Computed values

According to r²SCAN+rVV10, Mg2In2SeS4 in P-3m1 (at 300 K) has a κ_lat of 6.5 W/mK, an isotope-pure lattice thermal conductivity (LTC) of 6.6 W/mK, a polycrystalline lattice thermal conductivity (100 nm grain size) of 4.3 W/mK, a thermal diffusivity of the lattice of 4.0 mm²/s, a constant-volume heat capacity of 1.65 MJ/(m³ K) and a heat-capacity-weighted mean anharmonic linewidth relative to frequency (%) of 2.3.